According to r²SCAN, AsGaIn5Sb5 in Cm, No. 8 has an energy of mixing from Ga6AsSb5 and In6AsSb5 in the Cm structure of 20.35 meV/atom.